DFT results

At the r²SCAN+rVV10 level, a neutral native N interstitial in tetragonal In2NNi6 [P4/mmm] (36-atom cell) shows a DOS within ~0.4 eV of EF of 0.681 states/eV per atom.

According to GGA-PBEsol, a neutral Pd vacancy (site 2 of 2) in CaYPd6 [P-6m2] (24-atom cell) has a DOS within ~0.4 eV of EF of 0.680 states/eV per atom.

According to r²SCAN+SOC, tetragonal Au4PtSc5 [P4/mmm] has a DOS within ~0.4 eV of EF of 0.701 states/eV per atom.

At the r²SCAN level, WIr2Rh [Amm2] shows a DOS within ~0.4 eV of EF of 0.595 states/eV per atom.

At the HSE level, Sr substituting for K in CsKIn2Pb2 [P4mm] (1 in 4) (remark: doubtful) shows a DOS within ~0.4 eV of EF of 0.188 states/eV per atom.

At the GAM level, neutral Zn on the Sn site (9-fold site) in rhombohedral Co2Sn4Zn [R-3m] (28-atom cell) shows a DOS within ~0.4 eV of EF of 0.607 states/eV per atom.

At the r²SCAN level, Mg substituting for Ag (site 5 of 5) in Ag4Cu [P4/mmm] (12.5% Mg) shows a DOS within ~0.4 eV of EF of 0.268 states/eV per atom.

According to r²SCAN, neutral Au on the Zn site in tetragonal Au3Mg2Sc2Zn [P-4m2] (32-atom cell) has a DOS within ~0.4 eV of EF of 0.471 states/eV per atom.

At the rVV10 level, W substituting for Zr in ZrTi2NiSi4 [Pm] (1 in 4) (remark: doubtful: the average over energy may be far from the value at the Fermi level itself, and can even change the other way) shows a DOS within ~0.4 eV of EF of 0.555 states/eV per atom.

At the r²SCAN+SOC level, tetragonal Ge3Ir4La2Zn [P-4m2] shows a DOS within ~0.4 eV of EF of 0.506 states/eV per atom.

According to r²SCAN, a neutral vacancy on the Ni sublattice (next to 2 Fe, 8 Ni and 2 Zn) in tetragonal FeNi6Zn [P4/mmm] (32-atom cell) has a DOS within ~0.4 eV of EF of 0.692 states/eV per atom, a spin polarisation in the vicinity of the Fermi level of -52.18 %, a cell spin magnetic moment of 24.64 Bohr magnetons and a maximum spin magnetic moment on a single atom of 3.116 Bohr magnetons.

According to GGA-PBEsol, trigonal AgAu4In4Pd3 [P3m1] has a DOS within ~0.4 eV of EF of 0.333 states/eV per atom.

According to HSE, Ga on the Si site (site 3 of 3) in orthorhombic Pd3Si4Sr2Zn [C222] (1 in 12) has a DOS within ~0.4 eV of EF of 0.329 states/eV per atom.

According to vdW-DF2, a neutral vacancy on the Cu sublattice in tetragonal CaCu2Zr [P4/mmm] (32-atom cell) has a DOS within ~0.4 eV of EF of 0.854 states/eV per atom.

At the r²SCAN level, monoclinic Cu10InRh [Cm] shows a DOS within ~0.4 eV of EF of 0.340 states/eV per atom and a RhCu5–InCu5 mixing energy (Amm2 endmembers as reference) of -48.98 meV atom⁻¹.

At the GGA-PBEsol level, Ga substituting for Si in Pd2Si [Fm-3m] (1 in 8) shows a DOS within ~0.4 eV of EF of 0.442 states/eV per atom.